DFT results

α-Al2O3 (R-3c), C on Al's site next to interstitial O, charge 0, spin 1/2, about C1 symmetry, nucleus: Al with 6 O at 1.81 to 2.08 Å, 1.88 Å from the atom with the most spin by r2SCAN on HSE06 geometries (remark: this charge is never the stable one; the isotropic part lacks core polarization) -> isotropic ²⁷Al hyperfine coupling a -16.3 MHz, axial ²⁷Al hyperfine coupling b (A∥ = a + 2b) 0.95 MHz